Simulation summary

* CdRbSbBr2Cl4 (space group C2, no. 5): PET-OMat-S (machine-learned potential) shear modulus (Hill average) 4.47 GPa, Young's modulus (Hill average) 11.96 GPa, highest zone-centre vibration of the computed cell 222.2 cm⁻¹, energy of mixing from RbCdSbCl6 and RbCdSbBr6 in the P312 structure -0.323 meV/atom, Poisson's ratio (Hill average) 0.336, longitudinal speed of sound in a polycrystal 2.389 km/s
* GaNiRuMg (space group F-43m, no. 216), (110) facet, t_film = 6.3 Å: DFT (PBEsol) surface energy 1.79 J/m²
* CuBa2O3 (space group Immm, no. 71), Sn_{Cu}, 1 out of 5: r2SCAN meta-GGA substitution energy -0.10 eV
* Bi4S3OTe2 (space group C222, no. 21): SevenNet-l3i5 (machine-learned potential) energy of formation -0.29 eV per atom
* TiZr2HfC2N2 (space group C2/m, no. 12): SOGGA (remark: doubtful: it includes the strain energy of another functional's geometry) energy of mixing from HfTi3C2N2 and HfZr3C2N2 in the R-3m structure 36.08 meV/atom
* CoGdC (space group P42/mmc, no. 131): BEEF-vdW density of states within about 0.4 eV of the Fermi level 0.727 states/eV per atom, spin polarisation near the Fermi level 17.60 %, largest spin moment on one atom 6.780 μB
* Ta4NiAl (space group P4/mcc), neutral He interstitial, 24-atom cell: HSE06 hybrid DFT density of states within about 0.4 eV of the Fermi level 0.467 states/eV per atom
* RuCo2Cu (space group I-4m2): DFT (PBEsol) (remark: doubtful) bulk modulus 234 GPa